Calculated properties

At the DFT (LDA) level, the (001) surface of tetragonal WSi2 (I4/mmm) (15.6 Å film) shows a density of states within about 0.2 eV of the Fermi energy of 0.422 states/eV per atom.
According to DFT (LDA), the (100) face of tetragonal ZrCo$_2$Si$_2$ (I4/mmm, #139) (film 5.6 angstroms in thickness) has a density of states within about 0.2 eV of the Fermi energy of 1.056 states/eV per atom.